Computed values

Crystal  Symmetry  Case  Theory  Remark  Result
Au2 Ba1 Ca2(100)  I4/mmm, no. 139  4.8 Å film  hybrid DFT (HSE06)  doubtful  mean density of states in a window of roughly ±0.2 eV centred on E_F 0.675 states/eV per atom
Ni1 Pb2 Sn1 Sr1  I4mm, no. 107  -  DFT (r2SCAN)  -  formation energy -0.35 eV atom⁻¹
Zr3TiWSi3  P-6c2  Hf substituting for Zr, 1 in 12  DFT (PBEsol)  -  mean density of states in a window of roughly ±0.4 eV centred on E_F 0.601 states/eV per atom
N1 Ti4  Cmmm, no. 65  neutral vacancy on the Ti sublattice (14-fold site), 30-atom cell, Ti-rich  TM  doubtful: it includes the strain energy of another functional's geometry  defect formation enthalpy ΔH_f 3.55 eV